Crystal  Symmetry  System  Functional  Remark  Pressure coefficient of the energy separation from the VBM up to the (+4/+1) level [meV/GPa]  Pressure derivative of the (+4/+1) level depth below the conduction-band minimum [meV/GPa]
rhombohedral LaAlO3  R-3c  N on O's site next to Si on Al's site, in its lowest form at each charge  r²SCAN  rough, as the host's stress is far from linear; not checked against measurements  -36  30